Task: estimate the DFT-PBEsol result for the Mg_Na defect in cubic NaInGe in F4̄3m, no. 216 (sublattice concentration 1/8) (remark: doubtful).
Answer: substitution energy 0.17 eV

Task: estimate the PET-MAD-S 1.6 (machine-learned potential) result for the P_As (q = 0) defect in triclinic Y₆As₂PTe₃ in P1̄, no. 2 (vs. pure elements, 36 atoms/cell).
Answer: formation energy -0.20 eV

Task: estimate the DFT (r2SCAN) result for HfZrMn2Rh2Ge2 in P-4m2.
Answer: calculated band gap 0.31 eV

Task: estimate the r2SCAN+D3(BJ)-ATM result for Au substituting for Si in ilmenite-type ZnSiO3 in R-3 (1 in 8).
Answer: net spin moment of the cell 1 μB and largest spin moment on one atom 0.368 μB

Q: What does DFT (r2SCAN) give for the orthorhombic Y₂PdGe (010) surface in Amm2, no. 38 (3.9-Å-thick slab)?
A: The ionization energy is 2.15 eV.

Task: estimate the r2SCAN+D3(BJ) result for the Y_Cu (q = 0) defect in tetragonal YPt₂Cu in P4/mmm, no. 123 (vs. pure elements, 32 atoms/cell).
Answer: formation energy 0.20 eV

Task: estimate the PBEsol+D3(BJ) result for the Sr_Ca (q = 0) defect in cubic SrCaGa₄ in F4̄3m, no. 216 (48 atoms per supercell) (remark: doubtful).
Answer: density of states within about 0.4 eV of the Fermi level 0.544 states/eV per atom

Task: estimate the DFT (r2SCAN) result for the W_Hf (q = 0) defect in trigonal HfWC in P31m, no. 157 (vs. pure elements, 27 atoms/cell).
Answer: formation energy 0.93 eV